{"compound": "antipolar o-Hf0.5Zr0.5O2 (Pbca) with 12.5% La cation substitution compensated by 3.12% vacancies on the O sublattice", "system": "clamped to the polar phase's (001) plane at -2% biaxial strain, in its own lowest orientation, one quasi-random Hf14Zr14La4O62 cell", "method": "r2SCAN+rVV10", "mean Bader charge on La atoms [e]": 2.15, "mean Bader charge on Hf atoms [e]": 2.72, "mean Bader charge on Zr atoms [e]": 2.67, "mean Bader charge on O atoms [e]": -1.35}
{"compound": "polar orthorhombic (Pca21) ZrO2 with La on 6.25% of the cation sites and compensating vacancies on 1.56% of the O sites", "system": "clamped to the polar phase's (001) plane at -3% biaxial strain, in its own lowest orientation, one quasi-random Zr30La2O63 cell", "method": "r2SCAN+rVV10", "mean Bader charge on La atoms [e]": 2.13, "mean Bader charge on Zr atoms [e]": 2.68, "mean Bader charge on O atoms [e]": -1.34}
{"compound": "tetragonal polymorph of HfO2 (P42/nmc) with 12.5% of its cations replaced by La, one cation plane normal to the polar phase's b axis being filled before the adjacent one is started, and 3.12% of its O sites left vacant to balance the charge", "system": "stress-free, Hf28La4O62 cell", "method": "r2SCAN+rVV10", "remark": "the tetragonal cell is distorted, and is tetragonal only on average", "mean Bader charge on La atoms [e]": 2.15, "mean Bader charge on Hf atoms [e]": 2.72, "mean Bader charge on O atoms [e]": -1.37}
{"compound": "polar orthorhombic (Pca21) ZrO2 with La on 6.25% of the cation sites and Ta on 6.25% of the cation sites", "system": "clamped to the polar phase's (001) plane at -2% biaxial strain, in its own lowest orientation, one quasi-random Zr28La2Ta2O64 cell", "method": "r2SCAN+rVV10", "mean Bader charge on La atoms [e]": 2.15, "mean Bader charge on Zr atoms [e]": 2.69, "mean Bader charge on Ta atoms [e]": 3.03, "mean Bader charge on O atoms [e]": -1.34}
{"compound": "t-HfO2 (space group P42/nmc) co-doped with 12.5% La and 6.25% Si on cation sites plus 3.12% compensating V_O per O site", "system": "stress-free, one quasi-random Hf26La4Si2O62 cell", "method": "r2SCAN+rVV10", "remark": "the tetragonal cell is distorted, and is tetragonal only on average", "mean Bader charge on La atoms [e]": 2.15, "mean Bader charge on Hf atoms [e]": 2.73, "mean Bader charge on Si atoms [e]": 3.32, "mean Bader charge on O atoms [e]": -1.39}